At the r2SCAN ΔSCF on r2SCAN+rVV10 geometries level, a surface O atom (bonded to H, and to Si of the adsorbate; accepting an H bond from O, donating an H bond to O; 0.8 Å above the adsorbate-free surface's top heavy atom) beside reacted SiCl2 (turned into Cl2HOSi (with OH from the slab, on Si)) on α-cristobalite SiO2(101) with 4.9 single silanols per nm² (coverage 0.61 per nm²) (remark: its lab check passed, but had no case like this; other products may be lower) shows an O 1s core-electron binding energy (CEBE) from the adsorbate-free substrate's vacuum level on a scale anchored to one measured line of 538.23 eV, an O 1s relative binding energy (substrate line set to zero) of 0.26 eV, an O 1s core-level shift excluding final-state screening, relative to the same line of the substrate of 0.19 eV and a final-state contribution to the O 1s core-level shift relative to the substrate peak of 0.07 eV.